Simulation summary

## trigonal La2GeBr2 [P-3m1]
HSE06+D3(BJ) results
theoretical Eg^dir: 0.821 eV